Calculated properties

| formula | space group | case | functional | remark | electron band mass [m_0] | experiment |
|---|---|---|---|---|---|---|
| B1 rubidium fluoride | - | under 3 GPa | LDA | - | 0.44 | - |
| Nowotny–Juza LiMgAs | - | - | LDA | - | 0.13 | - |
| AgNCO | R3m | - | PBE | - | 0.75 | - |
| GaBP2 | P3m1 | - | LDA | doubtful: the gap is so narrow that the bands may be inverted | 0.32 | - |
| pyrite-type magnesium ditelluride | - | - | BLYP | doubtful | 0.66 | - |
| gamma-magnesium orthosilicate | - | - | vdW-DF-C09 | - | 0.37 | - |
| wurtzite germanium carbide | P6₃mc | under 4.5 GPa | WC | - | 0.33 | - |
| NaCl-type calcium sulfide | - | - | PBE | - | 0.42 | - |
| 3C-silicon carbide | - | - | PBEsol | - | 0.29 | electron mass = 0.31 m_e (zincblende) |
| alpha-B | R-3m | -3% biaxial strain in the (0001) plane | PBEsol | doubtful | 1.02 | unstrained B (β-rhombohedral, R-3m): electron mass = 4.5 m_e |
| gold(I) sulfide | Pn3̄m | under 4 GPa | r²SCAN | doubtful | 0.19 | - |
| cubic boron arsenide | F4̄3m | +3% (001) biaxial strain, out-of-plane dimension fixed | PBEsol | - | 0.30 | - |